| crystal | space group | method | formation energy [eV/atom] |
|---|---|---|---|
| CuAs2O6 | C2/m, No. 12 | r²SCAN | -1.16 |
| SnP2O6 (stannous metaphosphate) | Pbca, No. 61 | r²SCAN+rVV10 | -2.15 |
| Ti3C2P | P63/mmc | r²SCAN | -1.09 |
| Ni2NbSb | Fm-3m | r²SCAN | -0.04 |